Within MS0, a neutral scandium-on-ruthenium antisite in Sc3RuPd2 in P4/mmm (24-atom host supercell) is found to have a near-Fermi-level density of states (DOS, window half-width ≈ 0.4 eV) of 0.612 states/eV per atom. Within rev-vdW-DF2, Nb6Si3S3Te2Se in P31m is found to have a near-Fermi-level density of states (DOS, window half-width ≈ 0.4 eV) of 0.425 states/eV per atom and an alloy formation enthalpy from the P3m1 parent compounds Nb2SiSTe and Nb2SiSSe of -0.030 meV/atom. A neutral indium monovacancy in InBi3Te4 in I4/mmm (40-atom host supercell) was studied in r²SCAN (remark: doubtful), where its near-Fermi-level density of states (DOS, window half-width ≈ 0.4 eV) equals 0.474 states/eV per atom. Ca2Ir3RhP4 in C222 was studied in HSE06, where its near-Fermi-level density of states (DOS, window half-width ≈ 0.4 eV) equals 0.285 states/eV per atom. Within HSE12s, a neutral iridium monovacancy (site 3 of 3) in Sc2Ir3Sn2 in R3m (28-atom host supercell) is found to have a near-Fermi-level density of states (DOS, window half-width ≈ 0.4 eV) of 0.287 states/eV per atom. Within optPBE-vdW, a neutral iridium monovacancy in IrBiO4 in P-1 (36-atom host supercell) is found to have a near-Fermi-level density of states (DOS, window half-width ≈ 0.4 eV) of 0.508 states/eV per atom. Within PBEsol, a neutral Pt-on-Fe antisite in HfFe4Pt in F-43m (24-atom cell) is found to have a near-Fermi-level density of states (DOS, window half-width ≈ 0.4 eV) of 0.966 states/eV per atom, a spin polarization near the Fermi level of -21.37 %, a total spin moment per cell of 28.82 Bohr magnetons and a largest local spin magnetic moment μ_spin of 1.963 Bohr magnetons. A neutral oxygen monovacancy (site 3 of 3) in SrTiVO5 in C2/c (32-atom host supercell) was studied in PBEsol, where its near-Fermi-level density of states (DOS, window half-width ≈ 0.4 eV) equals 0.396 states/eV per atom, its spin polarization near the Fermi level equals 62.09 % and its total spin moment per cell equals 5.998 Bohr magnetons. A neutral lanthanum-on-manganese antisite in La2MnIr3 in R-3m (24-atom host supercell) was studied in r²SCAN, where its near-Fermi-level density of states (DOS, window half-width ≈ 0.4 eV) equals 0.606 states/eV per atom, its spin polarization near the Fermi level equals -2.86 %, its total spin moment per cell equals 10.04 Bohr magnetons and its largest local spin magnetic moment μ_spin equals 3.531 Bohr magnetons. Within GFN1-xTB (tight binding), a gallium-for-silicon substitution (site 6 of 6) in Si3C4 in Imm2 (8.33% Ga doping) is found to have a near-Fermi-level density of states (DOS, window half-width ≈ 0.4 eV) of 0.057 states/eV per atom. A neutral C vacancy in ZrNbAlC in P-6m2 (32-atom cell) was studied in PBEsol, where its near-Fermi-level density of states (DOS, window half-width ≈ 0.4 eV) equals 0.501 states/eV per atom. Within PBEsol, an indium-for-aluminum substitution in LaPd2Al3 in P6/mmm (5.56% In doping) is found to have a near-Fermi-level density of states (DOS, window half-width ≈ 0.4 eV) of 0.486 states/eV per atom. NbCo2Te3 in P21/m was studied in r2SCAN+rVV10, where its near-Fermi-level density of states (DOS, window half-width ≈ 0.4 eV) equals 0.457 states/eV per atom, its spin polarization near the Fermi level equals -43.08 % and its largest local spin magnetic moment μ_spin equals 1.632 Bohr magnetons. Within PBEsol, Zr2Si in I4/mcm is found to have a near-Fermi-level density of states (DOS, window half-width ≈ 0.4 eV) of 0.611 states/eV per atom. La substituting for Sr in Ba2SrGe6 in Immm (1 in 4) was studied in HSE06, where its near-Fermi-level density of states (DOS, window half-width ≈ 0.4 eV) equals 0.218 states/eV per atom. A neutral Te vacancy (site 3 of 4) in InBi4Te7 in P-3m1 (36-atom cell) was studied in r2SCAN+D3(BJ), where its near-Fermi-level density of states (DOS, window half-width ≈ 0.4 eV) equals 0.277 states/eV per atom. Within r²SCAN, Ca2PtPdSn4 in Amm2 is found to have a near-Fermi-level density of states (DOS, window half-width ≈ 0.4 eV) of 0.316 states/eV per atom. Within EV93, AlB2-type NbB2 is found to have a near-Fermi-level density of states (DOS, window half-width ≈ 0.4 eV) of 0.347 states/eV per atom. ScZr9Al2 in P4/mmm was studied in PBEsol, where its near-Fermi-level density of states (DOS, window half-width ≈ 0.4 eV) equals 1.079 states/eV per atom. Within LDA, Se substituting for O in rutile VO2 in P42/mnm (25% Se) is found to have a near-Fermi-level density of states (DOS, window half-width ≈ 0.4 eV) of 0.578 states/eV per atom, a spin polarization near the Fermi level of 69.99 %, a total spin moment per cell of 2.001 Bohr magnetons and a largest local spin magnetic moment μ_spin of 1.309 Bohr magnetons. Within optB88-vdW, a neutral selenium monovacancy (site 5 of 5) in Hf3Sn2Se5Te5 in P1 (30-atom host supercell) is found to have a near-Fermi-level density of states (DOS, window half-width ≈ 0.4 eV) of 0.322 states/eV per atom. Within PBEsol, SrLaCu2Ga12 in I4/mmm is found to have a near-Fermi-level density of states (DOS, window half-width ≈ 0.4 eV) of 0.251 states/eV per atom and an alloy formation enthalpy from the P4/mmm parent compounds SrCuGa6 and LaCuGa6 of 1.875 meV/atom. A germanium-for-gallium substitution in MnAu2Ga in Fm-3m (on 1 of 8 sublattice sites) was studied in BEEF-vdW, where its near-Fermi-level density of states (DOS, window half-width ≈ 0.4 eV) equals 0.417 states/eV per atom, its spin polarization near the Fermi level equals -25.61 % and its largest local spin magnetic moment μ_spin equals 4.023 Bohr magnetons. Within HSE06, ordered TaSi0.5Ge1.5 in Amm2 is found to have a near-Fermi-level density of states (DOS, window half-width ≈ 0.4 eV) of 0.236 states/eV per atom, a Γ-point frequency of the computational cell's topmost phonon branch of 302.2 cm-1 and an alloy formation enthalpy from the I4/mmm parent compounds TaGe2 and TaSi2 of 13.93 meV/atom. A platinum-for-nickel substitution (6-fold site) in Sr2CaNi7B2 in C2/m (on 1 of 21 sublattice sites) was studied in HSE06, where its near-Fermi-level density of states (DOS, window half-width ≈ 0.4 eV) equals 0.229 states/eV per atom. Within r²SCAN, a cadmium-for-aluminum substitution in Ti6AlAs2 in P-62m (25% Cd doping) is found to have a near-Fermi-level density of states (DOS, window half-width ≈ 0.4 eV) of 0.650 states/eV per atom. Within vdW-DF3-opt2, Ti2MoWGe4Si4 in C222 is found to have a near-Fermi-level density of states (DOS, window half-width ≈ 0.4 eV) of 0.400 states/eV per atom. Within MS-B86bl, a germanium-for-indium substitution in Ag3In in C2/m (on 1 of 8 sublattice sites) is found to have a near-Fermi-level density of states (DOS, window half-width ≈ 0.4 eV) of 0.305 states/eV per atom. Within r2SCAN-L, a tungsten-for-titanium substitution (12-fold site) in Ti6MnP2 in P31m (on 1 of 18 sublattice sites) is found to have a near-Fermi-level density of states (DOS, window half-width ≈ 0.4 eV) of 0.959 states/eV per atom. Na2PdNiO4 in P2/m was studied in PBEsol+SOC, where its near-Fermi-level density of states (DOS, window half-width ≈ 0.4 eV) equals 0.342 states/eV per atom, its largest local spin magnetic moment μ_spin equals 1.439 Bohr magnetons and its maximum absolute site-resolved orbital moment m_orb equals 0.115 Bohr magnetons. A neutral nickel-on-iron antisite in FeCoNi4 in Pmm2 (36-atom host supercell) was studied in PBEsol, where its near-Fermi-level density of states (DOS, window half-width ≈ 0.4 eV) equals 1.148 states/eV per atom, its spin polarization near the Fermi level equals -58.61 %, its total spin moment per cell equals 39.17 Bohr magnetons and its largest local spin magnetic moment μ_spin equals 2.704 Bohr magnetons. Within MS-B86bl, VSe in Pnma is found to have a near-Fermi-level density of states (DOS, window half-width ≈ 0.4 eV) of 0.753 states/eV per atom.